Computed values

gallium nitride, (As_N–Fe_Ga) defect complex, charge 0, spin 5/2, about C3v symmetry, nucleus: Ga with 4 N at 1.93 to 1.97 Å, 2.89 Å from the atom with the most spin, mean of 3 alike / HSE06 hybrid DFT (remark: the isotropic part lacks core polarization) / Fermi contact term for ⁶⁹Ga 5.80 MHz / dipolar hyperfine coupling T(⁶⁹Ga) (A∥ = A_iso + 2T) 0.79 MHz